DFT results

The (11-20) surface of MgCdHg2Te4 (R3m) (11.5 Å film) was studied in r²SCAN+SOC (remark: doubtful: it includes the strain energy of another functional's geometry), where its specific surface energy equals 0.2 J m⁻².
The (110) surface of YScRuAg (P4mm) (7.0 Å film) was studied in optB88-vdW, where its vacuum work function equals 3.3 eV.
Br substituting for O (site 3 of 3) in MgSeO4 (Pnma) (1 in 32) was studied in HSE06 hybrid DFT, where its ΔE<sub>sub</sub> equals 3.5 eV.
A neutral silver antisite on the palladium site (Ag<sub>Pd</sub>) (site 4 of 4) in PtPd<sub>9</sub>Ag<sub>2</sub> intermetallic (P4/mmm) (simulation box of 24 atoms) was studied in DFT (PBEsol), where its average DOS within approximately ±0.4 eV of the Fermi level equals 1.259 states/eV per atom.